[r2SCAN] TlScSe2 (R-3m), temperature: 900, carriers: electrons, doping: 19: ratio of the best axis's peak power factor with electrons at 900 K by AMSET to the worst axis's at that doping = 5.3, peak figure of merit with electrons at 900 K for an assumed lattice = 0.79, electrons' deformation potential = 2.0 eV, electronic permittivity, as AMSET was given it = 8.8, static permittivity, as AMSET was given it = 27.6, polar phonon's effective energy = 21 meV